First-principles data

Crystal & Symmetry & System & Theory & Volume [Å³/atom] \\
\hline
Cd$_{2}$Zn$_{3}$Se$_{3}$Te$_{2}$ & R3m & at p = 1.5 GPa & PET-OMAD-S (machine-learned potential) & 26.1 \\